DFT results

Formula & Symmetry & System & Functional & Remark & Result & experiment \\
\hline
Ga₂In₄P₃As₃ & P4̄m2, #115 & - & DFT (PBEsol) & doubtful: the gap is so narrow that the bands may be inverted & hole effective mass mh* harmonically averaged over directions 0.052 m_e & - \\
RbLiAuBr4 & Pmmm & - & MS-PBEl & - & density of states within about 0.2 eV of the Fermi energy 0.258 states/eV per atom & - \\
GeSi₂C₂Sn & I4̄m2, #119 & - & DFT (PBEsol) & - & mean atomic volume 15.3 Å3/atom & - \\
GaRbP & C2/m, #12 & - & DFT-LDA & - & hole effective mass mh* harmonically averaged over directions 0.395 m_e & - \\
Co₂LaSiN & Cmcm, #63 & - & DFT (PBEsol) & - & mean atomic volume 13.5 Å3/atom & - \\
AlGa2N3 & Cmc21 & - & GLLB-SC & - & effective mass of electrons 0.25 m_e & - \\
tetragonal perovskite barium titanate & - & - & GW (G₀W₀@PBE) & - & theoretical smallest valence-to-conduction band gap at the same k-point 3.665 eV & smallest direct gap = 3.13 eV (tetragonal, single crystal, 298 K, from k^2 extrapolation, optical absorption edge) \\
ZnHg₃S₂Se₂ & P3m1, #156 & - & r²SCAN0 & - & theoretical energy gap 1.25 eV & - \\
Rb₃CsP₂Br₁₀ & Pmm2, #25 & pressurized to 0.5 GPa & optB88-vdW & doubtful & effective mass of electrons 0.63 m_e & - \\
MoSi2-type PdTi₂ & I4/mmm, #139 & - & r2SCAN meta-GGA & - & unit-cell parameter a 3.104 Å; c-axis lattice parameter 9.945 Å; ρ_calc 7.008 g cm⁻³; mean distance to the closest neighbouring atom 2.735 Å; shortest Pd–neighbor distance in the first coordination shell 2.735 Å; distance from palladium to the furthest atom in its first coordination sphere 2.735 Å & a = 3.096, c = 10.104 Å (C11b) \\
WNb₂Si₃C₆ & P3m1, #156 & uniaxially strained by +2% along [11̄00], zero transverse strain & r2SCAN meta-GGA & - & density of states within about 0.4 eV of the Fermi energy 0.264 states/eV per atom; strain energy per atom 5.283 meV atom⁻¹; tension-positive uniaxial stress 7.091 GPa & - \\
Ta₃Zr & Fm3̄m, #225 & at the lattice parameters of TiTa₃ & DFT (PBEsol) & - & elastic constant C44 62.16 GPa; Poisson's ratio from the Hill-averaged bulk and shear moduli 0.381; isotropic aggregate VP 4.415 km s⁻¹; vt (polycrystal) 1.939 km s⁻¹; elastic Debye temperature θD 251.9 K & - \\
CrTiAs₂ & Pmc2₁, #26 & - & PET-OMat-S (machine-learned potential) & - & E_form -0.52 eV/atom & - \\
Al₂CoSO₈ & Cmmm, #65 & - & HSEsol & - & net magnetic moment μ 0.08 μB/atom & - \\
Pt₆CrV & P4/mmm, #123 & (001)-plane biaxial strain: +1.5% & HSE06 hybrid DFT & - & mean atomic volume 15.1 Å3/atom & - \\
NaCd2AlTe4 & I-42m & - & PBE0 & - & theoretical energy gap 2.61 eV & - \\